a-In–Ga–Zn–O with cation ratio In:Ga:Zn = 10:1:1, O atom (neighbours Ga at 1.85 Å (which has 4 O), In at 2.15 Å (6 O), In at 2.17 Å (5 O), In at 2.31 Å (6 O)), defect-free, quenched sample 5, 1 eV broadening, energy scale calibrated to ZnO's measured peak by LAK with a full core hole on r2SCAN geometries (remark: not checked against measurements; a learned potential made the glass) → O K-edge absorption cross section at the 1st of 2 peaks 1.20 Mb, O K-edge absorption cross section at the 2nd of 2 peaks 0.69 Mb
F-terminated Si0.5Ge0.5(100)-(2×1) surface with one F per dimer atom, etch step (*Ge)2(*SiF)GeF + HF(g) → (*Ge)2GeF2 + *SiHF (HF breaking the Ge-Si dimer bond), 1.22 nm² cell by rev-vdW-DF2//r2SCAN+rVV10 (remark: r2SCAN+rVV10 missed its lab check on barriers; one random arrangement of the alloy) → E(TS) − E(adsorbed state) 1.54 eV
bare, unpassivated (001) surface of the C54 polymorph of TiSi2, O atom (in CH3O; bonded to C, and to Ti of the surface) of reacted SiMe3(OMe) (split into C3H9Si (on Si and Ti) and CH3O (on Ti)), coverage 0.64 per nm² by r2SCAN on r2SCAN+rVV10 geometries (remark: the thin slab distorts; the surface is metastable, as it has a lower form; other products may be lower) → Bader atomic charge q(O) in the electronic ground state -1.18 e, net Bader charge of the core-ionized oxygen atom, core-hole charge included -0.73 e, number of electrons gained by the adsorbate on core-hole formation from Bader analysis, which overestimates the charge transfer 0.49
α-Al2O3 (R-3c), Mg on Al's site next to Y on Al's site, charge 0, spin 1/2, about C1 symmetry, nucleus: Al with 6 O at 1.80 to 1.99 Å, 1.97 Å from the atom with the most spin by HSE06 (remark: the isotropic part lacks core polarization) → aluminum-27 A-tensor principal value closest to zero -14.7 MHz, ²⁷Al principal hyperfine constant Aii (middle in magnitude) -15.6 MHz, largest-magnitude principal component of A(²⁷Al) -16.8 MHz
H2O2* → 2 OH* on Cp-precovered Rh(111) (1.9 Cp/nm²), 1.57 nm² cell by optB88-vdW//rev-vdW-DF2 (remark: the same calculation in rev-vdW-DF2 missed its lab check on clean surfaces' barriers; any barrier to entering the layer is left out) → TS energy vs. gas-phase reactant -0.76 eV
HCl_ad → Cl_ad + H_ad on WSi2(112) (tetragonal, Si termination, preadsorbed N at 7.2 nm⁻²), 1.24 nm² cell by harmonic transition-state theory on rev-vdW-DF2 (remark: this method missed its lab check on clean surfaces' barriers; the surface itself rearranges; the saddle has no imaginary mode on a rigid slab) → log10 kb (s⁻¹ per site, unit coverages) at 300 °C -3.3
gas-phase ligand-exchange reaction Sn(C2H5)Cl3 + Zn(C2H5)2 → Sn(C2H5)2Cl2 + Zn(C2H5)Cl by r2SCAN-D4//ωB97X-D3(BJ) (remark: not checked against measurements) → H(TS) − H(separated reactants) at 298 K on the singlet (S = 0) surface 11.0 kJ/mol
pyridine adsorbed on hydroxylated monoclinic ZrO2(001), with 7.5 bridging OH per nm², coverage 0.93 per nm², intact by RPBE-D3//r2SCAN+rVV10 (remark: not checked against measurements) → adsorption energy, defined as E(adsorbate/surface) − E(surface) − E(free adsorbate) -0.78 eV
H-covered Ge(110), reaction GaCl3(g) + H* → GaCl2* + HCl(g) (exchange with a surface group; the two bonds swap partners) at a surface Ge atom, 1.36 nm² cell by RPBE//r2SCAN+rVV10 (remark: not checked against measurements) → barrier height referenced to the adsorbed state 1.38 eV, saddle-point energy relative to the separated reactants 1.43 eV, Ea,rev (from adsorbed products) 0.89 eV, max(Ej − Ei) over all states i and later states j of the reaction path, including the desorbed state 1.43 eV
cerium-doped ZrO2, monoclinic P21/c polymorph, 6.25% cation-site doping, clamped to the polar phase's (001) plane at +3% biaxial strain, in its own lowest orientation, one quasi-random Zr30Ce2O64 cell by LDA (remark: not checked against measurements) → film energy relative to the polar orthorhombic phase (Pca2_1) film -92.1 meV per formula unit
7 atomic layers of N-terminated rocksalt TaN(111) between CsCl-type RhAl(110) leads, listed from the bottom up, matched at 8:12:8 surface cells, strained by up to 2.9%, each crystal's close-packed rows turned from the last one's by 7° then 7° by r2SCAN (remark: an idealized interface; a layer is distorted or partly rebuilt) → vertical distance between the facing atomic planes of TaN and the RhAl above it 3.01 Å, shortest N-Al distance across the top TaN/RhAl interface 3.02 Å, shortest N-Rh distance across the top TaN/RhAl interface 3.31 Å
second transition state in the aqueous cleavage of the Si-Ge bond of Si(GeH3)3-GeH3 (a cluster model of SiGe) by HF2⁻ with NH4⁺, 3 further explicit waters, etchant at 1 mol/L, its parts already together, direct path with no adduct; at this point: H transfer by B3LYP-D4/C-PCM → r(Si–Ge_leaving) 3.969 Å, magnitude of the imaginary vibrational frequency 1156 1/cm
amorphous In-Zn oxide (In:Zn = 1:5), Zn atom (bonded to 4 O; 3.11 Å from the defect) at two interstitial H from a split H2 (charge 0; as one H on metal and a hydroxyl; the metals nearest to either H are Zn at 1.7 Å, Zn at 1.7 Å, Zn at 2.3 Å, Zn at 2.4 Å and Zn at 2.6 Å) by LAK on r2SCAN geometries (remark: such values missed their lab check; a learned potential made the glass) → electric quadrupole interaction constant C_Q(⁶⁷Zn) 21.6 MHz
amorphous SiO2 with 4.1 OH per nm², band of the bend of OH bonded to Si (mixed with the motion of the slab's own bonds; the higher in wavenumber of 2 such; one mode per cell) at the reacting site before the step O-H* + Si(nPr)Cl3 → O-Si(nPr)Cl2* + HCl, 1.5 nm² cell by PBEsol (remark: not checked against measurements; one small patch, and a learned potential made the glass; less sure, as it couples to atoms that were held) → IR intensity per cell with the field normal to the surface 76 km/mol
aluminum-doped Hf0.5Zr0.5O2, antipolar orthorhombic phase (Pbca), 12.5% of cation sites doped, 3.12% of oxygen sites vacant as compensation, clamped to the polar phase's (111) plane at 0% biaxial strain, in its own lowest orientation, one quasi-random Hf14Zr14Al4O62 cell by r2SCAN+rVV10 → effective coordination number of Al 5.3, d_mean(Al), bond length 1.943 Å, effective coordination number of Hf 6.5, d_mean(Hf), bond length 2.118 Å, effective coordination number of Zr 6.7, d_mean(Zr), bond length 2.145 Å
conversion of adsorbed CC(O)CCHO and adsorbed oxygen into adsorbed CC(O)CCO and adsorbed OH on Ir(100) by optB88-vdW//rev-vdW-DF2 (remark: not checked against measurements) → reaction energy with each species adsorbed separately 0.15 eV
magnesium substituting for hafnium near the interface of amorphous HfO2 on amorphous InGaZn4O7, 0.7 Å into the amorphous HfO2 from interface 1, at a site bonded to 5 O by TASK (remark: one site in one model; a metastable level in HSE06; not converged with the cell's size; the same calculation in HSE06 missed its lab check) → trap energy ET − EV for the -1/-2 transition, with respect to the a-InGaZn4O7 valence band 0.62 eV
a free-standing (110) film of 6 cation layers cut from tetragonal (P42/nmc) Hf0.5Zr0.5O2, indexed on a 3.6 × 3.6 × 5.2 Å cell, Hf and Zr in alternate planes, with 2 × (O added as a peroxide) on each face per 26 Å² cell by LDA on r2SCAN+rVV10 geometries (remark: not checked against measurements; the bare film is only metastable; it may have no barrier to the lower form; only metastable) → reaction energy per O added to the bare film as a peroxide from O2 (negative if favourable) -0.534 eV
clean InP(110) surface, surface In atom (bonded to 3 P, and to N of the adsorbate; 0.2 Å below the adsorbate-free surface's top heavy atom; one of 2 alike) beside reacted Sn(NMe2)4 (split into C6H18N3Sn (on In) and C2H6N (on P)), coverage 0.68 per nm² by r2SCAN on r2SCAN+rVV10 geometries (remark: other products may be lower) → Bader atomic charge q(In) in the electronic ground state 1.05 e, net Bader charge of the core-ionized indium atom, core-hole charge included 1.21 e
sinoite (Si2N2O), hydrogen–carbon complex (H_i–C_N), in its lowest form at each charge by HSE06 (remark: not checked against measurements) → formation energy change ΔE_form of the defect in charge state 0 for a -1.5% hydrostatic change in cell volume 32 meV, formation energy change ΔE_form of the defect in charge state 0 for a +1.5% hydrostatic change in cell volume -39 meV, change in defect formation energy at -2% biaxial strain in the (001) plane for charge state 0 4 meV, change in defect formation energy at +2% biaxial strain in the (001) plane for charge state 0 -73 meV, change in defect formation energy at -1% strain under uniaxial stress along [100], charge state 0 0 meV, change in defect formation energy at +1% strain under uniaxial stress along [100], charge state 0 -4 meV
O vacancy with 2 N in place of 2 O beside it near the interface of monoclinic HfO2(001) on amorphous SiO2, 0.7 Å into the monoclinic HfO2 from interface 1 by r2SCAN (remark: one site in one model; a metastable level in HSE06; the same calculation in HSE06 missed its lab check) → CTL (+1/0) relative to the m-HfO2 VBM 1.39 eV
antiferrodistortive SrTiO3, silver atom occupying a titanium lattice site, charge -1, spin 1, about C1 symmetry, nucleus: O with 1 Ti at 1.88 Å, 1 Ag at 2.08 Å and 4 Sr at 2.59 to 2.92 Å, 2.08 Å from the atom with the most spin, mean of 3 alike by DD-PBE0 on HSE06 geometries (remark: some of the distortion may be the host's own) → isotropic hyperfine interaction with the oxygen-17 nucleus -37.4 MHz, axial component of the ¹⁷O hyperfine tensor, (A∥ − A_iso)/2 -14.5 MHz, ¹⁷O quadrupole coupling constant -4.69 MHz, atomic spin population (Voronoi partitioning) 0.171 electrons
4H-SiC (P63mc), Rh on Si's site, 4H polytype, charge -2, spin 3/2, on the hexagonal site of Si, about C3v symmetry, nucleus: Si with 4 C at 1.82 to 1.91 Å, 3.09 Å from the atom with the most spin, mean of 3 alike by HSE06 (remark: the isotropic part lacks core polarization) → ²⁹Si HFC Axx (principal value of smallest magnitude) -5.38 MHz, ²⁹Si A-tensor principal component of second-largest magnitude -6.12 MHz, ²⁹Si A-tensor eigenvalue of greatest magnitude -6.79 MHz
reaction Ti(N(CH3)2)2(NH3)(Cp)* → Ti(HN(CH3)2)(N(CH3)2)(NH2)(Cp)* on N/Ti-terminated TiN(100) by harmonic transition-state theory on optB88-vdW//rev-vdW-DF2 (remark: the same calculation in rev-vdW-DF2 missed its lab check on barriers; only an estimate, as no saddle converged; further bonds break past the saddle) → log10 kf(200 °C) in s⁻¹ 0.7, log10 kf(300 °C) in s⁻¹ 2.8, log10 kf(400 °C) in s⁻¹ 4.2, log10 kb(300 °C) in s⁻¹, backward reaction 2.1